{"formula": "clean tungsten (110) surface", "case": "reaction CH3O3S* + H2 → MeSO3H + H* at a full inhibitor layer of methanesulfonic acid (bound by MeSO3H → CH3SO3* + ½ H2; 6.1 per nm²), 1.48 nm² cell", "xc": "rev-vdW-DF2//r2SCAN+rVV10", "remark": "r2SCAN+rVV10 missed its lab check on layers' densities and losses", "reaction energy before product desorption, relative to the separated reactants [eV]": 0.62, "ΔE_rxn (separated reactants → separated products) [eV]": 1.09, "reaction energy for desorption of the gaseous product [eV]": 0.47}
{"formula": "the reaction Si3H8* → SiH3SiH2* + SiH3* on Ni/Si-terminated NiSi(010) (axes b < a < c)", "xc": "RPBE//rev-vdW-DF2", "remark": "not checked against measurements; an adsorbate has partly split; a pose with a barely broken bond is lower", "reaction energy at infinite separation of the adsorbed species [eV]": -0.60}
{"formula": "*IrCl2 → *IrCl + *Cl over Ir(111)", "xc": "r2SCAN+rVV10//rev-vdW-DF2", "remark": "this method puts whole depositions too far uphill; a bond is so stretched that an adsorbate may be little more than its pieces", "reaction energy at infinite separation of the adsorbed species [eV]": -0.29}
{"formula": "a-HfO2 (6.7 OH/nm²)", "case": "reaction [I]* + HfCp(NMe2)3 → NMe2* + [I]Hf(C5H5)(NMe2)2 (HfCp(NMe2)3 = (cyclopentadienyl)tris(dimethylamido)hafnium) at a full inhibitor layer of iodoethane (bound by EtI → C2H5* + I*; 1.7 per nm²), 1.19 nm² cell", "xc": "optB88-vdW//r2SCAN+rVV10", "remark": "not checked against measurements; one patch of a glass that a learned potential made; other bonds change too", "ΔE_rxn (separated reactants → separated products) [eV]": -0.89}
{"formula": "Ge(110) surface covered with adsorbed hydrogen", "case": "reaction H(g) + H* → H2(g) (abstraction by a radical) at a surface Ge atom, 1.36 nm² cell", "xc": "HSE06-D3(BJ)//r2SCAN+rVV10 with a ωB97M-V cluster correction", "remark": "not checked against measurements", "ΔE_rxn from the separated reactants to the separated products [eV]": -1.44, "energy change from separated reactants to products still adsorbed on the surface [eV]": -1.48, "energy cost of desorbing the gaseous product from the surface [eV]": 0.04}
{"formula": "reaction TiF* + H* → Ti* + HF* on Al-terminated γ-TiAl(110)", "xc": "RPBE//rev-vdW-DF2", "remark": "this method puts whole depositions too far uphill; may include the slab's own magnetism", "reaction energy at infinite separation of the adsorbed species [eV]": 2.37}
{"formula": "reaction RhCp(CO)2* + O* → RhCp(CO)* + CO2* on Rh(211)", "xc": "rev-vdW-DF2", "remark": "this method puts whole depositions too far uphill; a bond is so stretched that an adsorbate may be little more than its pieces", "reaction energy at infinite separation of the adsorbed species [eV]": 0.33}
{"formula": "CH3N_ads → CH2N_ads + H_ads step on the Ru/Si-terminated surface of CsCl-type RuSi(110)", "xc": "r2SCAN+rVV10//rev-vdW-DF2", "remark": "not checked against measurements", "reaction energy at infinite separation of the adsorbed species [eV]": 0.21}
{"formula": "hydroxylated m-ZrO2(-111), bridging OH coverage 4.5 nm⁻²", "case": "reaction O-H* + Hf(NMe2)4 → O-Hf(NMe2)3* + HNMe2 (Hf(NMe2)4 = tetrakis(dimethylamido)hafnium) at a full inhibitor layer of acetic acid (bound by AcOH + OH* → C2H3O2* + H2O; 4.5 per nm²), less one molecule per cell,, 1.33 nm² cell", "xc": "r2SCAN+rVV10", "remark": "not checked against measurements", "reaction energy before product desorption, relative to the separated reactants [eV]": -1.56, "ΔE_rxn (separated reactants → separated products) [eV]": -1.91}
{"formula": "the reaction CO2* → CO* + O* on Si-terminated tetragonal MoSi2(112) precovered with 7.3 O per nm²", "case": "1.24 nm² cell", "xc": "RPBE//rev-vdW-DF2", "remark": "not checked against measurements; the surface itself rearranges; the layer rearranges into a lower form than its reference; the layer has a lower arrangement that the search missed; may include a further rebuilding of the surface", "reaction energy at infinite separation of the adsorbed species [eV]": -0.78}
{"formula": "surface reaction CoHCl(ads) + H(ads) → CoCl(ads) + H2(ads) on Co(0001)", "xc": "r2SCAN+rVV10//rev-vdW-DF2", "remark": "this method puts whole depositions too far uphill", "reaction energy at infinite separation of the adsorbed species [eV]": 0.67}
{"formula": "H atom transfer from adsorbed CH3C(CH3)NCCH3 to the Al-terminated θ-CuAl2(001) surface, leaving CH3C(CH2)NCCH3*", "xc": "optB88-vdW//rev-vdW-DF2", "remark": "not checked against measurements", "reaction energy at infinite separation of the adsorbed species [eV]": 0.05}
{"formula": "clean ruthenium (0001) surface", "case": "reaction RuO4 → RuO4* (between the inhibitors) at a full inhibitor layer of butylphosphonic acid (bound by BuPO3H2 → PC4H10O3* + ½ H2; 5.7 per nm²), less one molecule per cell,, 1.57 nm² cell", "xc": "optB88-vdW//r2SCAN+rVV10", "remark": "not checked against measurements; its electronic state is in doubt; other bonds change too; the reference layer relaxed to a lower form", "reaction energy before product desorption, relative to the separated reactants [eV]": -4.12}
{"formula": "reaction Pt(MeCp)(CH3)3* → Pt(CH3)3* + (MeCp)* on Si-terminated PtSi(011) (axes b < a < c)", "xc": "r2SCAN+rVV10//rev-vdW-DF2", "remark": "this method puts whole depositions too far uphill", "reaction energy at infinite separation of the adsorbed species [eV]": -2.21}
{"formula": "a-TiO2 (4.1 OH/nm²)", "case": "reaction [C6H5N]H* + Ru(EtCp)2 → [C6H5N]Ru(EtCp)* + EtCpH (Ru(EtCp)2 = bis(ethylcyclopentadienyl)ruthenium) at a full inhibitor layer of aniline (bound by aniline + OH* → C6H6N* + H2O; 2.7 per nm²), less one molecule per cell,, 1.46 nm² cell", "xc": "optB88-vdW//r2SCAN+rVV10", "remark": "not checked against measurements; one patch of a glass that a learned potential made; the separated products may be too high", "ΔE_rxn (separated reactants → separated products) [eV]": 0.66}
{"formula": "amorphous Si3N4 surface with 4.3 NH2 nm⁻² and 4.3 NH nm⁻²", "case": "reaction N-H* + MoCl5 → N-MoCl4* + HCl, 1.16 nm² cell", "xc": "rev-vdW-DF2//r2SCAN+rVV10", "remark": "not checked against measurements; its edge-sharing tetrahedra may be unusually reactive; one patch of a glass that a learned potential made; the adsorbed by-product has given its proton to another atom; the slab has a lower form", "reaction energy before product desorption, relative to the separated reactants [eV]": -0.93, "reaction energy for desorption of the gaseous product [eV]": 0.38}
{"formula": "the reaction Ni(CH3NC(CH2)NCH3)(Me-amd)* → Ni(Me-amd)* + CH3NC(CH2)NCH3* on Si-terminated NiSi2(111)", "case": "Me-amd: N,N'-dimethylacetamidinate", "xc": "r2SCAN+rVV10//rev-vdW-DF2", "remark": "this method puts whole depositions too far uphill", "reaction energy at infinite separation of the adsorbed species [eV]": -1.00}
{"formula": "a-Ta2O5 (4.7 OH/nm²)", "case": "reaction MoCl5 → MoCl4* + Cl* at a full inhibitor layer of ethanol (bound by EtOH + OH* → C2H5O* + H2O; 4.7 per nm²), less one molecule per cell,, 1.27 nm² cell", "xc": "HSE06-D3(BJ)//r2SCAN+rVV10", "remark": "not checked against measurements; one patch of a glass that a learned potential made; other bonds change too; the slab has a lower form", "reaction energy before product desorption, relative to the separated reactants [eV]": -0.36}
{"formula": "the reaction SiH2CH3* → CH3* + SiH2* on Si-terminated C54-TiSi2(111)", "xc": "optB88-vdW//rev-vdW-DF2", "remark": "not checked against measurements", "reaction energy at infinite separation of the adsorbed species [eV]": 0.30}
{"formula": "bare Mo(110)", "case": "reaction WCl4* → WCl3* + Cl* (further dissociation; following WCl5 → WCl4* + Cl*; the grafted W is bonded to four Mo of the surface), 1.12 nm² cell", "xc": "RPBE//r2SCAN+rVV10", "remark": "not checked against measurements", "reaction energy to the product, at the best site found [eV]": 0.13}
{"formula": "bare TaC(100) surface", "case": "etch step HBr(g) → Br (on 1 Ta) + H (on 1 C) (HBr breaking its H-Br bond), 1.29 nm² cell", "xc": "RPBE//r2SCAN+rVV10", "remark": "not checked against measurements", "E(product) − E(separated reactants) [eV]": -0.85}
{"formula": "a-SiCN:H with 39 at.% H (modeled as Si36N22C28H54)", "case": "reaction Si-H + HF → Si-F + H2 of one molecule with one Si-H bond, lowest found in a search over such bonds", "xc": "PBE0-D3(BJ) on r2SCAN+rVV10 geometries", "remark": "the same calculation in r2SCAN+rVV10 missed its lab check on reaction energies; the glass is a bond-switching model", "net reaction energy (zero at infinitely separated molecule and glass, byproduct evolved as free gas, exothermic negative) [eV]": -1.43}
{"formula": "cyclo[CH(SiCl2)CHCHCHCH](a) → Cp(a) + SiCl2(a) step on a TaSi2(10-12) slab with Si termination", "xc": "r2SCAN+rVV10//rev-vdW-DF2", "remark": "not checked against measurements", "reaction energy at infinite separation of the adsorbed species [eV]": 0.47}
{"formula": "otherwise uncovered germanium (001) surface with 2×1 periodicity", "case": "reaction SiH2* → SiH* + H* (decomposition of an adsorbed fragment; the group's H moves to a surface Ge atom that is bonded to its site) bridging neighbouring atoms of two dimers in one row (Ge and Sn), 2.56 nm² cell", "xc": "RPBE//r2SCAN+rVV10", "remark": "not checked against measurements; the initial surface has a lower form; the surface rearranged as it relaxed", "reaction energy to the product, at the best site found [eV]": -0.03}
{"formula": "a-SiO2 (4.1 OH/nm²)", "case": "reaction O-H* + Mo(MeCp)(CO)2(NO) → O-Mo(CO)2(NO)* + MeCpH (Mo(MeCp)(CO)2(NO) = dicarbonyl(methylcyclopentadienyl)(nitrosyl)molybdenum), 1.45 nm² cell", "xc": "optB88-vdW//r2SCAN+rVV10", "remark": "not checked against measurements; one patch of a glass that a learned potential made; the slab has a lower form", "reaction energy before product desorption, relative to the separated reactants [eV]": -0.67, "ΔE_rxn (separated reactants → separated products) [eV]": 0.36, "reaction energy for desorption of the gaseous product [eV]": 1.02}
{"formula": "non-crystalline Si2N2O", "case": "reaction Si-N + HBr → Si-Br + H-N of one molecule with one Si-N bond, at one 1.78 Å bond picked as typical, with the attacked Si bonded to 1 O and 3 N, and the leaving N to 3 Si at angles of 123° and 123° to the bond", "xc": "r2SCAN+rVV10", "remark": "this method missed its lab check on reaction energies; a learned potential made the glass; the molecule splits at another bond first; the attacked bond doesn't fully break", "reaction energy relative to the gas-phase molecule and the pristine glass (negative = exothermic) [eV]": 1.89}
{"formula": "reaction Mo((CH3)3CN)(N(CH3)2)2* → Mo((CH3)3CN)(N(CH3)2)* + N(CH3)2* on Si-terminated Mo3Si(110)", "xc": "RPBE//rev-vdW-DF2", "remark": "this method puts whole depositions too far uphill", "reaction energy at infinite separation of the adsorbed species [eV]": -0.52}
{"formula": "surface reaction CH3N(CH3)CHC(CH2)O(ads) + O(ads) → CH3N(CH2)CHC(CH2)O(ads) + OH(ads) on Cu(111)", "xc": "RPBE//rev-vdW-DF2", "remark": "not checked against measurements", "reaction energy at infinite separation of the adsorbed species [eV]": 0.11}
{"formula": "AlN(0001) with 75% of the surface Al atoms bearing NH2 and 25% bearing NH3", "case": "reaction N-H* + MoF6 → N-MoF5* + HF, 1.00 nm² cell", "xc": "ωB97M-V//r2SCAN+rVV10", "remark": "not checked against measurements; other bonds change too; the polar slab has an unscreened field", "reaction energy before product desorption, relative to the separated reactants [eV]": -1.73, "ΔE_rxn (separated reactants → separated products) [eV]": -1.13, "reaction energy for desorption of the gaseous product [eV]": 0.60}
{"formula": "conversion of adsorbed Ti(NH3)Br2 to adsorbed Ti(HBr)(NH2)Br on the N/Ti-terminated TiN(100) surface", "xc": "rev-vdW-DF2", "remark": "this method puts whole depositions too far uphill", "reaction energy at infinite separation of the adsorbed species [eV]": 1.38}
{"formula": "2×1-reconstructed Si(001), otherwise H-terminated", "case": "reaction SnH3* → SnH* + H2(g) (elimination from an adsorbed fragment; the group's H leaves with one of its own H atoms) at the two atoms of one dimer (Si-SnH3 and Si-H), 2.36 nm² cell", "xc": "ωB97M-V//r2SCAN+rVV10 with a CCSD(T) cluster correction", "remark": "not checked against measurements; the surface rearranged as it relaxed", "reaction energy with products at infinite separation [eV]": 0.63, "reaction energy to the adsorbed products, before desorption [eV]": 0.54, "energy cost of desorbing the gaseous product from the surface [eV]": 0.08}
{"formula": "non-crystalline HfAl2O5", "case": "reaction Al-O + H2O → Al-OH + H-O of one molecule with one Al-O bond, at one 1.77 Å bond picked as typical, with the attacked Al bonded to 4 O, and the leaving O to 2 Al and 1 Hf at angles of 113° and 142° to the bond", "xc": "r2SCAN on r2SCAN+rVV10 geometries", "remark": "the same calculation in r2SCAN+rVV10 missed its lab check on reaction energies; a learned potential made the glass; other bonds change too; the search is unsure in glasses with a metal; the attacked bond doesn't fully break", "reaction energy relative to the gas-phase molecule and the pristine glass (negative = exothermic) [eV]": 0.71}